Simulation summary

Within r²SCAN, an ordered alloy with Y on 1 of 16 Ru sites in Ru (P63/mmc) (neutral Ru15Y cell of symmetry P-6m2, in tension along [0001], other stresses relaxed) (remark: run without spin, though a magnetic state lies lower at the highest stress) is found to have a distance between the Ru-Ru neighbours that the load stretches most (at 12.5% tensile strain) of 3.088 Å, a distance between the Ru-Ru neighbours that the load stretches most (at 15% tensile strain) of 3.175 Å, a distance between the Ru-Ru neighbours that the load stretches most (at 17.5% tensile strain) of 3.262 Å and a distance between the Ru-Ru neighbours that the load stretches most (at 20% tensile strain) of 3.344 Å.
RuSi (Pm-3m) (in uniaxial strain normal to (100), lateral lattice held) was studied in r²SCAN (remark: run without spin, though a magnetic state lies lower at the highest stress; past the first instability in r2SCAN), where its distance between the Ru-Ru neighbours that the load stretches most (at 48% tensile strain) equals 4.311 Å and its distance between the Ru-Ru neighbours that the load stretches most (at 51% tensile strain) equals 4.399 Å.